* decomposition of surface-bound CH2CHCHCH2 to surface-bound CH2CHCHCH and hydrogen adatom on Ru(10-15): RPBE//rev-vdW-DF2 transition-state energy relative to the adsorbed reactant 1.16 eV, transition-state level on the energy profile, with the gas-phase reactant as zero -0.88 eV